DFT-PBE predicts that TaNb4OsSi2 in #140 has a mass density of 9.94 g/cm³, a cohesive energy Ec of 7.09 eV atom⁻¹ and a Fermi-level density of states of 0.78 per eV per atom.